RPBE//rev-vdW-DF2 run on AlF_ads + H_ads → Al_ads + HF_ads on aluminum-terminated Al3Ti(110) (remark: this method puts whole depositions too far uphill) finished: ΔE of reaction with adsorbates at infinite separation = 1.47 eV
HSE run on O vacancy in the near-interface region of SiO2 on strained Si0.75Ge0.25(001) (matched to Si), 2.0 Å into the amorphous SiO2 from interface 1, total charge 0, reaction: Si-Si + H2 → Si-H + H-Si (remark: one path at one site in one model; may include a change elsewhere in the stack; the reactants have a lower arrangement; not checked against measurements) finished: energy of the initial state with respect to the neutral site plus free H2 = 0.29 eV